Formula	Symmetry	Method	Unscreened plasma energy of the conduction electrons [eV]	Lowest of the three principal unscreened plasma energies [eV]	Lowest plasmon excitation energy [eV]	Localised surface plasmon Q factor (−ε_1/ε_2) for 633 nm light	α_s (opaque sample) [%]	Visible light transmittance of a 10 nm film [%]
Ca2 Ga1 Pt4 Zn3	P-4m2	r2SCAN	4.49	3.78	10.43	0.62	34	28
Ba1 La1 Mg10	Pmmm	r2SCAN	3.46	2.96	9.98	0.71	31	24